{"compound": "cubic EuHfO3", "method": "DFT (PBE)", "crystal density [g/cm^3]": 8.82, "energy above the lowest-energy combination of other phases [meV/atom]": 67, "E_coh [eV per atom]": 6.77}
{"compound": "elpasolite Rb2NaGaF6", "method": "TASK", "excess of the minimum direct energy gap over Eg (DFT, TASK functional) [eV]": 0.00}
{"compound": "BiBeCl5", "space_group": "C2/m", "method": "r2SCAN+rVV10", "volume [Å3/atom]": 27.5}
{"compound": "BeHfO3", "space_group": "R-3c", "method": "DFT (r2SCAN)", "crystal density [g/cm^3]": 7.49, "energy above the lowest-energy combination of other phases [meV/atom]": 125, "E_coh [eV per atom]": 7.08}
{"compound": "zircon-type titanium orthosilicate", "method": "r2SCAN+U", "enthalpy of formation [eV per atom]": -3.09}
{"compound": "LaMoAsO", "space_group": "P4/nmm", "method": "DFT (r2SCAN)", "net spin moment [μB/atom]": 0.00}
{"compound": "K2NiF4-type dicalcium silicate", "space_group": "I4/mmm", "experiment": "Ca2SiO4 (phase not stated): formation enthalpy -2315.2 kJ/mol (298 K)", "method": "hybrid DFT (HSE06)", "enthalpy of formation [eV per atom]": -2.99}
{"compound": "LaAcTi2O6", "space_group": "R32", "method": "DFT (r2SCAN)", "enthalpy of formation [eV per atom]": -3.50}